| Crystal | Symmetry | Case | Method | Result | observed |
|---|---|---|---|---|---|
| monoclinic Ag4P2S7 | C2/c, monoclinic | - | r2SCAN+rVV10 | density 4.43 g/cm³; energy above competing phases -5 meV/atom; cohesive energy 3.43 eV/atom | density 4.36 g/cm³ (monoclinic, X-ray density, X-ray diffraction) |
| tetragonal Pd4Au5 | I4/mmm, tetragonal | - | r2SCAN meta-GGA | density 15.93 g/cm³; energy above competing phases 9 meV/atom; cohesive energy 3.80 eV/atom; states at Fermi level 0.41 per eV per atom | - |
| KBaBiO4 | I4mm | - | r2SCAN+rVV10 | density 6.30 g/cm³; energy above competing phases -22 meV/atom; cohesive energy 4.34 eV/atom | - |
| Cs2GeO2Se | P-1 | - | r2SCAN+rVV10 | density 4.64 g/cm³; energy above competing phases 17 meV/atom; cohesive energy 3.99 eV/atom | - |
| triclinic Ti4Ta2Nb5 | P-1, triclinic | - | r2SCAN meta-GGA | density 8.68 g/cm³; energy above competing phases 42 meV/atom; cohesive energy 6.03 eV/atom; states at Fermi level 1.46 per eV per atom | - |
| orthorhombic AgZnInTe3 | C222, orthorhombic | - | r2SCAN+rVV10 | density 5.88 g/cm³; energy above competing phases 14 meV/atom; cohesive energy 2.88 eV/atom | - |
| NaPrTe2 | R-3m | - | r2SCAN+rVV10 | density 5.19 g/cm³; energy above competing phases -69 meV/atom | - |
| triclinic Bi2O2(SO3) | P1, triclinic | - | r2SCAN+rVV10 | density 7.82 g/cm³; energy above competing phases 106 meV/atom; cohesive energy 4.18 eV/atom | - |
| rhombohedral Ti2Ru3Sn2 | R3m, rhombohedral | - | r2SCAN meta-GGA | density 8.88 g/cm³; energy above competing phases 137 meV/atom; cohesive energy 5.42 eV/atom; states at Fermi level 1.14 per eV per atom | - |
| hexagonal Zn2Co3O8 | P6_3mc, hexagonal | - | r2SCAN+U | density 5.69 g/cm³; energy above competing phases 112 meV/atom | - |
| Ho2PtGa8 | P4/mmm | - | r2SCAN meta-GGA | density 8.86 g/cm³; energy above competing phases 25 meV/atom; states at Fermi level 0.33 per eV per atom | - |
| orthorhombic Sb2Se2S | Pnma, orthorhombic | - | r2SCAN+rVV10 | density 5.29 g/cm³; energy above competing phases 0 meV/atom; cohesive energy 3.11 eV/atom | - |
| orthorhombic Sr3GeS4 | Pmn2_1, orthorhombic | - | r2SCAN+rVV10 | density 3.65 g/cm³; energy above competing phases 56 meV/atom; cohesive energy 4.69 eV/atom | - |
| tetragonal Hf4NiGa | P4/mcc, tetragonal | - | r2SCAN meta-GGA | density 12.45 g/cm³; energy above competing phases 26 meV/atom; cohesive energy 5.87 eV/atom; states at Fermi level 0.92 per eV per atom | - |
| tetragonal SrPdF4 | I4/mcm, tetragonal | - | DFT (PBEsol) | density 5.00 g/cm³; energy above competing phases -7 meV/atom | density 4.97 g/cm³ (KBrF4 type, pycnometry) |
| tetragonal Sr15Ge17O48 | I4mm, tetragonal | spin-restricted | r2SCANh | density 6.33 g/cm³ | - |
| Be2Ge2As3P | C2 | - | r2SCAN meta-GGA | density 4.54 g/cm³; energy above competing phases 3 meV/atom; cohesive energy 3.68 eV/atom | - |
| tetragonal NdZnSbO | P4/nmm, tetragonal | - | HSE06+D3 | density 7.30 g/cm³; energy above competing phases -70 meV/atom | - |
| orthorhombic Ca5Al6O14 | Cmc2_1, orthorhombic | - | r2SCAN meta-GGA | density 3.06 g/cm³; energy above competing phases 0 meV/atom; cohesive energy 6.18 eV/atom | density 3067 kg/m³ (X-ray density) |
| orthorhombic ZrMnGe | Pnma, orthorhombic | - | r2SCAN meta-GGA | density 7.10 g/cm³; energy above competing phases 6 meV/atom; cohesive energy 4.97 eV/atom; states at Fermi level 0.26 per eV per atom | - |
| tetragonal Ag2CdSiTe4 | I-42m, tetragonal | - | r2SCAN+rVV10 | density 5.81 g/cm³; energy above competing phases 13 meV/atom; cohesive energy 2.99 eV/atom | - |
| hexagonal Ti2SnN | P6_3/mmc, hexagonal | - | r2SCAN meta-GGA | density 6.54 g/cm³; energy above competing phases 9 meV/atom; cohesive energy 5.50 eV/atom; states at Fermi level 0.71 per eV per atom | - |
| tetragonal CrPt2 | I4/mmm, tetragonal | spin-restricted | r2SCAN meta-GGA | density 17.53 g/cm³; cohesive energy 5.09 eV/atom; states at Fermi level 0.867 per eV per atom | - |
| rhombohedral Pd3Se8 | R-3, rhombohedral | - | r2SCAN meta-GGA | density 6.67 g/cm³; energy above competing phases 32 meV/atom; cohesive energy 3.19 eV/atom; states at Fermi level 0.58 per eV per atom | - |
| MgHf2N3 | Pnma | - | r2SCAN meta-GGA | density 10.46 g/cm³; energy above competing phases 5 meV/atom; cohesive energy 6.57 eV/atom; states at Fermi level 0.15 per eV per atom | - |
| alpha-Na2MoO4 | - | - | r2SCAN meta-GGA | density 3.67 g/cm³; energy above competing phases -103 meV/atom; cohesive energy 4.97 eV/atom | density 3.6 g/cm³ (cubic, H1_1 type) |
| NaSc4S5 | R-3m | - | r2SCAN meta-GGA | density 3.25 g/cm³; energy above competing phases 8 meV/atom; cohesive energy 5.27 eV/atom; states at Fermi level 0.39 per eV per atom | - |
| rhombohedral Pt2Te3 | R-3m, rhombohedral | - | r2SCAN+rVV10 | density 10.70 g/cm³; energy above competing phases -2 meV/atom; cohesive energy 4.37 eV/atom; states at Fermi level 0.26 per eV per atom | - |
| hexagonal InTi3N2 | P6_3/mmc, hexagonal | - | r2SCAN meta-GGA | density 6.25 g/cm³; energy above competing phases 19 meV/atom; cohesive energy 5.78 eV/atom; states at Fermi level 0.54 per eV per atom | - |
| orthorhombic GdCd5 | Cmmm, orthorhombic | - | r2SCAN meta-GGA | density 8.62 g/cm³; energy above competing phases 32 meV/atom; cohesive energy 1.75 eV/atom; states at Fermi level 0.39 per eV per atom | - |
| orthorhombic NiMn2S4 | Imma, orthorhombic | - | r2SCAN meta-GGA | density 4.00 g/cm³; energy above competing phases 38 meV/atom; cohesive energy 4.05 eV/atom; states at Fermi level 0.28 per eV per atom | - |
| orthorhombic Mg5Nb5O17 | Pnnm, orthorhombic | - | r2SCAN meta-GGA | density 4.34 g/cm³; energy above competing phases 232 meV/atom; cohesive energy 6.05 eV/atom; states at Fermi level 0.11 per eV per atom | - |